Computed values

clean (100) surface of copper, surface Cu atom (bonded to 8 Cu, and to Cl and W of the adsorbate; 0.1 Å above the adsorbate-free surface's top heavy atom; one of 2 alike) beside the adsorbed product of the step WCl5 → WCl4* + Cl*, coverage 0.99 per nm² by PBEsol ΔSCF on r2SCAN+rVV10 geometries (remark: its lab check passed, but had no case like this; may be in another magnetic state; the product may have lower forms) -> BE(Cu 2p3/2) relative to the Fermi edge with single-line experimental calibration 932.43 eV, Cu 2p3/2 CLS relative to the substrate component -0.39 eV